Computed values

crystal; theory; remark; computed bandgap (slab calculation) [eV]
amorphous SiO2/largely crystalline HfO2 stack with an Ba–Dy oxide layer, 75% Ba and 25% Dy; r2SCAN with HSE06's opening; "a learned potential made the glass; 4f levels left out"; 4.629